[HSE] cubic O3Y2 (#206), Bi replacing Y, charge +1, spin 1/2, on the Y site with 6 O at a mean 2.28 Å, about S6 symmetry, nucleus: Bi with 6 O at 2.25 to 2.26 Å, part of the defect and with the most spin (remark: this charge is never the stable one; the isotropic part lacks core polarization): smallest-magnitude principal value of the ²⁰⁹Bi hyperfine tensor = 26644 MHz, ²⁰⁹Bi hyperfine coupling, principal component of middle absolute value = 26644 MHz, principal hyperfine constant A of ²⁰⁹Bi with the greatest absolute value = 26652 MHz